alpha-cristobalite SiO₂ (101) surface carrying 4.9 × 10¹⁴ single silanols/cm², band of the O-H stretch of hydrogen-bonded OH bonded to Si (one mode per cell) at the reacting site before the step O-HfCl(OH)2* + H2O → O-Hf(OH)3* + HCl (earlier: HfCl4 binds at O-H and loses Cl as HCl, then H2O replaces the grafted group's Cl with OH, releasing HCl (twice)), 1.6 nm² supercell by rev-vdW-DF2 (remark: such values missed their lab check in r2SCAN+rVV10) -> harmonic frequency ω 3268 cm^-1